First-principles data

Ba-Mg-Au-Ga compound BaMgAuGa₂ (Imm2) | r2SCAN meta-GGA | enthalpy of formation -0.56 eV atom⁻¹
lithium silver neptunium sulfide (Li₂Ag₃NpS₆) (C2/m) | r2SCAN meta-GGA | enthalpy of formation -0.82 eV atom⁻¹
cesium silver mercury chloride (Cs₂AgHgCl₆) (I4/mmm) | r2SCAN+rVV10 | enthalpy of formation -1.45 eV atom⁻¹
aluminum tin iridium oxide (AlSnIrO₆) (P-31c) | r2SCAN meta-GGA | enthalpy of formation -1.79 eV atom⁻¹
Y-Ni compound Y₂Ni (C2/m) | r2SCAN meta-GGA | enthalpy of formation -0.26 eV atom⁻¹
LiMoO2(PO4) (P21/c) | r2SCAN meta-GGA | enthalpy of formation -2.30 eV atom⁻¹
francium magnesium bromide (FrMgBr₃) (P6₃/mmc) | r2SCAN+rVV10 | enthalpy of formation -1.89 eV atom⁻¹
Gd5Ru19P12 (P-62m) | r2SCAN meta-GGA | enthalpy of formation -0.92 eV atom⁻¹
chromium manganese germanide (CrMn₆Ge₆) (P6/mmm) | r2SCAN meta-GGA | enthalpy of formation -0.09 eV atom⁻¹
Ta2NbSe2S4 (P3m1) | r2SCAN+rVV10 | enthalpy of formation -1.12 eV atom⁻¹
cesium holmium erbium sulfide (Cs₃HoEr₂S₆) (C2/m) | r2SCAN+rVV10 | enthalpy of formation -2.18 eV atom⁻¹
LaMn5P3 (Cmcm) | r2SCAN meta-GGA | enthalpy of formation -0.73 eV atom⁻¹
lithium magnesium beryllium hydride (LiMgBeH₅) (C2/c) | r2SCAN meta-GGA | enthalpy of formation -0.26 eV atom⁻¹
LaPO4 (Cmcm) | r2SCAN meta-GGA | enthalpy of formation -3.27 eV atom⁻¹ [measured: LaPO4 (monoclinic, P21/c): formation enthalpy = -1912.5 kJ/mol (298 K)]
K3AgMn2Br9 (P-3m1) | r2SCAN+U+rVV10 | enthalpy of formation -1.34 eV atom⁻¹
RhNb₃(PO₄)₆ (R3) | r2SCAN meta-GGA | enthalpy of formation -2.45 eV atom⁻¹
TiGaAl2 (I4/mmm) | r2SCAN meta-GGA | enthalpy of formation -0.44 eV atom⁻¹
Ca-Mg-In compound CaMgIn₂ (Fm-3m) | r2SCAN meta-GGA | enthalpy of formation -0.38 eV atom⁻¹
copper zinc iridium oxide (CuZn₂IrO₆) (P2₁/c) | r2SCAN+U | enthalpy of formation -1.12 eV atom⁻¹
barium palladium indium antimonide (BaPd₂InSb) (P4/nmm) | r2SCAN+rVV10 | enthalpy of formation -0.74 eV atom⁻¹
protactinium titanium iodide (PaTiI₆) (P-31m) | r2SCAN+U+rVV10 | enthalpy of formation -1.10 eV atom⁻¹
sodium strontium bismuth hydride (Na₂SrBiH) (P4/mmm) | r2SCAN+rVV10 | enthalpy of formation -0.66 eV atom⁻¹
ordered Sr₀.₅Ca₁.₅Ga (Pmc2₁) | r2SCAN meta-GGA | enthalpy of formation -0.36 eV atom⁻¹
Sr-Zn-Sn compound Sr₆Zn₂Sn (Immm) | r2SCAN meta-GGA | enthalpy of formation -0.29 eV atom⁻¹
Pt-Cu-Au compound Pt₃Cu₂Au (P-3m1) | r2SCAN meta-GGA | enthalpy of formation -0.12 eV atom⁻¹
Li4PbRhO6 (C2) | r2SCAN meta-GGA | enthalpy of formation -1.58 eV atom⁻¹
Ta-Nb-Pt compound Ta₂Nb₅Pt (I4/mmm) | r2SCAN meta-GGA | enthalpy of formation -0.22 eV atom⁻¹
barium copper rhodium fluoride (BaCu₂RhF₈) (C2/m) | r2SCAN meta-GGA | enthalpy of formation -2.25 eV atom⁻¹
thallium dysprosium indium iodide (Tl₂DyInI₆) (R3) | r2SCAN+rVV10 | enthalpy of formation -0.99 eV atom⁻¹
ZrSnSe3 (Pnma) | r2SCAN+rVV10 | enthalpy of formation -1.14 eV atom⁻¹
Ho₂O₂(CN₂) (P-3m1) | r2SCAN meta-GGA | enthalpy of formation -2.45 eV atom⁻¹
calcium tin germanide (Ca₆Sn₂Ge) (P-62m) | r2SCAN meta-GGA | enthalpy of formation -0.72 eV atom⁻¹